Calculated properties

Q: What does PBE give for the neutral V$_\text{Hf}$ defect in Hf$_2$Ge (I4/mcm) (under -2% of biaxial strain in the (001) plane, 24-atom cell, Ge-rich)?
A: The ΔE$_f$ is 2.76 eV.

Task: estimate the rSCAN result for a (001) slab of rock salt lead selenide (Fm$\bar{3}$m) (15.6 Å film).
Answer: ionisation energy 4.65 eV

Task: estimate the HSEsol result for the (001) surface of Cu2GaAlO4 (Pnnm) (4.4 Å film).
Answer: ionisation energy 5.57 eV

Q: What does rVV10 give for an atomically thin sheet of SnGeBi$_4$S$_8$ (C2/m) (2 layers)?
A: The ionisation energy is 6.09 eV.

Task: estimate the PET-OMat-S (machine-learned potential) result for the (010) surface of NiAl3 (C2/m) (6.9 Å film).
Answer: surface energy 1.12 J m-2

Task: estimate the PBE+D3(BJ) result for the Sb$_\text{Se}$ defect (site 4 of 7) in Mo$_4$SSe$_7$ (P3m1) (1 in 21).
Answer: a 3.264 angstrom, unit-cell parameter c 25.37 angstrom, mean dopant–neighbour distance over the 3 closest atoms 2.754 angstrom and volume change per atom 0.466 %

Q: What does PET-MAD-S 1.6 (machine-learned potential) give for In3P2As (C2221)?
A: The volume is 26.6 Å3/atom.

Q: What does HSE06 give for the Fe$_\text{Mg}$ defect in wurtzite magnesium oxide (P6$_3$mc) (1 in 18)?
A: The calculated largest spacing between adjacent energy levels near the Fermi level is 2.352 eV, the calculated highest occupied to lowest unoccupied eigenvalue gap is 1.516 eV, the total magnetic moment per cell is 4.004 Bohr magnetons and the maximum local spin moment is 3.601 Bohr magnetons.
As measured, undoped MgO (phase not stated) has a band gap of 7.8 eV (bulk value, approximate).